Computed values

| Crystal | Symmetry | Case | Theory | Remark | Result |
|---|---|---|---|---|---|
| Ga-Zn-O in the amorphous phase (Ga:Zn at. ratio 1:2) | - | Ga atom (bonded to 4 O; 2.80 Å from the defect) at interstitial H (charge +1; as a hydroxyl; nearest metals Zn at 2.3 Å, Ga at 2.4 Å, Ga at 2.8 Å, Zn at 3.0 Å and Zn at 3.1 Å) | r2SCAN | such values missed their lab check; a learned potential made the glass; includes a lasting rearrangement of the glass | quadrupole interaction constant C_Q of the ⁷¹Ga nucleus 7.3 MHz; asymmetry parameter of the nuclear quadrupole interaction 0.52 |
| clean tungsten (110) surface | - | reaction Mo(PhEt)2 → C16H19Mo* + H* (by C-H scission; Mo(PhEt)2 = bis(ethylbenzene)molybdenum) at a full inhibitor layer of butanethiol (bound by BuSH → C4H9* + S* + ½ H2; 2.7 per nm²), less one molecule per cell,, surface cell area 1.48 nm², p = 10 Pa | transition-state theory on r2SCAN+rVV10 | not checked against measurements; a structure isn't fully relaxed; assumes that the H is carried off; with estimated vibrations | lg(r<sub>net</sub> / s⁻¹) per site, competing pathways excluded, T = 150 °C 4.2; lg(r<sub>net</sub> / s⁻¹) per site, competing pathways excluded, T = 250 °C 4.1; lg(r<sub>net</sub> / s⁻¹) per site, competing pathways excluded, T = 350 °C 4.1 |
| interstitial H at the coincidence interface of Al-terminated θ-CuAl2(001) with TiN(001) | - | one impurity atom per 0.72 nm², near-coincidence match of 1:4 surface cells, in-plane rotation 0°, misfit accommodated by straining TiN 0.3% and 0.3% | PBEsol | the same calculation in r2SCAN missed its lab check; an idealized interface, with no sites tried inside the TiN | ΔW<sub>sep</sub> per solute atom (Rice-Wang), solute on the TiN fracture surface, negative for embrittlement 0.57 eV |
| step [BF<sub>3</sub>(OH)]⁻ + H<sub>2</sub>O → [BF<sub>2</sub>(OH)<sub>2</sub>]⁻ + HF in aqueous medium | - | solutes in molecular (undissociated) form, 1 M in pure water, implicit solvation only | PBE0-D3(BJ)/SMD//B3LYP-D4 | ωB97M-V favors borates' fluorination far too much, to judge by measurements; the continuum hydrates HF too weakly | Gibbs free energy of reaction at 25 °C 51.0 kJ/mol |
| SiO2 on Si(001) | - | O atom (bonded to 2 Si at 1.62 to 1.65 Å with an angle of 137°; 2.2 Å from the defect's centre; 1.9 Å into the amorphous SiO2 from the interface) at a Si dangling bond (backed by three O) with added Cl (charge 0; 2.9 Å into the amorphous SiO2 from the interface) in a stack | PBEsol ΔSCF on HSE06 geometries | atoms' shifts narrowly missed their lab check; one small model of the interface | defect-induced shift in the O 1s binding energy of the same atom 0.30 eV; O 1s initial-state shift referenced to the same atom without the defect 0.30 eV; O 1s chemical shift due to final-state effects, relative to the same atom in the defect-free system 0.00 eV |
| SiGe | F-43m | recoiling Si atom, bonded to 4 Ge, 144-atom cell at 0 K, kicked about 3° off [100], 53° from pointing at a bonded neighbour, on a line that passes 1.8 Å from the Ge atom 4.2 Å ahead, one trajectory after a recoil of 18.8 eV | r2SCAN molecular dynamics | - | PKA displacement magnitude Δr(t = 416.15 fs) 5.57 Å; PKA displacement magnitude Δr(t = 622.75 fs) 5.31 Å |
| amorphous In-Ga oxide (In:Ga = 1:5) | - | O atom (of a hydroxyl; neighbours Ga at 1.97 Å (which has 6 O), In at 2.21 Å (5 O), In at 2.63 Å (5 O); H at 0.992 Å; 0.99 Å from the defect) at interstitial H (charge -1; as a hydroxyl; nearest metals Ga at 2.4 Å, Ga at 2.4 Å, In at 2.5 Å, In at 2.6 Å and Ga at 3.0 Å) | LAK ΔSCF on r2SCAN geometries | a learned potential made the glass; metals trap two of the electrons, and in HSE06 such forms are almost never as stable as charge +1; without the cell's charged background, about 0.2 eV higher per unit of positive charge | ΔE<sub>B</sub>(O 1s) with respect to the pristine-film O average 0.30 eV |
| Ta | Im-3m, no. 229 | (112)[-1-11] shear superimposed on a constant hydrostatic tensile stress of 2 GPa, other stress components relaxed, stress and strain relative to the hydrostatic state | PBEsol | not checked against measurements; in r2SCAN an instability sets in before the peak | ideal shear strength (ISS) taken as the first peak in true stress 6.73 GPa; engineering shear strain at peak shear stress 19.6 % |
| In-Ga-O in the amorphous phase (In:Ga at. ratio 1:1) | - | O vacancy (charge +1) | LAK on r2SCAN geometries | not checked against measurements; a learned potential made the glass; such forms are almost never the stable ones; some sites may ionize in a larger cell; some sites aren't minima in HSE06 | square root of the second central moment of the full In, Ga and H EPR hyperfine pattern (mean over 26 sites) 225.2 mT; lowest root-mean-square width of the overall ESR hyperfine envelope from In, Ga and H nuclei among 26 sites 48.1 mT; maximum standard deviation of the full EPR spectrum due to In, Ga and H hyperfine coupling among 26 sites 806.5 mT; 1σ scatter over 26 sites in the square root of the second central moment of the full ESR spectrum from In, Ga and H hyperfine splittings 202.8 mT |
| amorphous Si<sub>3</sub>N<sub>4</sub> with surface densities of 4.3 NH<sub>2</sub> and 4.3 NH per nm² | - | reaction RuO4 → RuO4* (in which the surface's Si-N bond parts) at a full inhibitor layer of HCOOH (bound by HCOOH + NH2* → CHO2* + NH3; 4.3 per nm²), less one molecule per cell,, surface cell area 1.16 nm², p = 10 Pa | transition-state theory on optB88-vdW//r2SCAN+rVV10 | not checked against measurements; a higher saddle may lie on the way; from a constrained structure, not a true saddle; its edge-sharing tetrahedra may be unusually reactive; one patch of a glass that a learned potential made; other bonds change too; the product can fall back, so it assumes a further step that takes 1 s; the slab has a lower form; with estimated vibrations | lg(r<sub>net</sub> / s⁻¹) per site, competing pathways excluded, T = 150 °C -23.5; lg(r<sub>net</sub> / s⁻¹) per site, competing pathways excluded, T = 250 °C -18.9; lg(r<sub>net</sub> / s⁻¹) per site, competing pathways excluded, T = 350 °C -16.9 |
| single gas-phase pair of neutral Ba and Ta atoms | - | lowest electronic state found, unrestricted calculation | scalar-relativistic r2SCAN | - | twice the total spin projection (2S_z) at 0.4 Å 1; twice the total spin projection (2S_z) at 0.45 Å 1; twice the total spin projection (2S_z) at 0.5 Å 1; twice the total spin projection (2S_z) at 0.6 Å 1; twice the total spin projection (2S_z) at 0.7 Å 3; twice the total spin projection (2S_z) at 0.8 Å 1 |
| Hf(NMe2)4 adsorbed on bare TiN(111), ending in Ti | - | adsorbed without dissociation, 0.68/nm² | r2SCAN+rVV10 | this method missed its lab check; the slab's magnetism is unchecked; the slab's magnetism is probably much exaggerated; at best metastable, as a reacted form is lower in r2SCAN+rVV10 | adsorption energy, defined as E(adsorbate/surface) − E(surface) − E(free adsorbate) -3.36 eV |
| AlN(10-10) fully covered by NH<sub>2</sub> on the top Al sites and H on the top N sites, one per site | - | reaction N-H* + HfCl4 → N-HfCl3* + HCl (first ligand exchange), surface cell area 0.93 nm² | r2SCAN+rVV10 | other bonds change too | new Hf-N bond length in the product 1.96 Å |
| Pbcn-phase HfO<sub>2</sub> | - | in-plane cell vectors of the polar phase's (101) plane scaled by +2% biaxial strain, own orientation of lowest energy | r2SCAN+rVV10 | - | effective coordination of Hf atoms 5.8; average bond distance of Hf to its bonded neighbors 2.072 Å; effective coordination of O atoms 2.9; average bond distance of O to its bonded neighbors 2.072 Å |
| Al(N(CH3)2)3(ad) + TiI4(ad) → Al(N(CH3)2)3I(ad) + TiI3(ad) on γ-TiAl(110) (Al-terminated) | - | - | rev-vdW-DF2 | this method missed its lab check; an adsorbed state has a lower form, perhaps behind a barrier; the program warned about an electronic state; close to its periodic image, so may depend on the cell's size; a lower minimum lies just before the saddle; the top lies below the separated reactants or products | reaction barrier referenced to the separately adsorbed reactants -0.60 eV |
| scandium-doped monoclinic Hf<sub>0.5</sub>Zr<sub>0.5</sub>O<sub>2</sub>, S.G. P21/c, 6.25% cation-site doping, O-site vacancies 1.56% compensating and 3.12% uncompensated | - | relaxed lattice parameters and positions (zero stress), one Hf<sub>15</sub>Zr<sub>15</sub>Sc<sub>2</sub>O<sub>61</sub> SQS, no configurational averaging | r2SCAN+rVV10 | not checked against measurements | one third of the trace of the static dielectric tensor at fixed strain 18.3; mean electronic dielectric constant 5.03; lowest principal static κ at fixed strain 15.3; intermediate principal clamped static permittivity ε^S 19.1; maximum principal static dielectric constant, strain-clamped 20.4 |